Cd6SSe4Te (C2), (100) surface, 12.9 Å film
functional: DFT (PBEsol)
surface energy σ: 0.33 J/m2

GaGe2Bi (110) surface (I-42d, #122), 10.6 Å thick film
functional: DFT (PBEsol)
surface energy σ: 0.65 J/m2